| Compound | Case | Method | Result |
|---|---|---|---|
| GaN:Ca,Sn (4.17 and 4.17 cat%, respectively), layered hexagonal structure with the layers fixed flat | no applied stress, one SQS realization with cell contents Ga44Ca2Sn2N48 | r2SCAN+rVV10 | ECN(Ga) 3.6; mean bond length at Ga sites 1.948 Å; ECN(Ca) 4.6; mean bond length at Ca sites 2.251 Å; ECN(Sn) 4.6; mean bond length at Sn sites 2.095 Å |
| GaN:Sr,Hf (12.5 and 12.5 cat%, respectively), layered hexagonal structure with the layers fixed flat | no applied stress, one SQS realization with cell contents Ga36Sr6Hf6N48 | r2SCAN+rVV10 | ECN(Ga) 3.6; mean bond length at Ga sites 1.968 Å; ECN(Hf) 4.6; mean bond length at Hf sites 2.106 Å; ECN(Sr) 4.7; mean bond length at Sr sites 2.404 Å |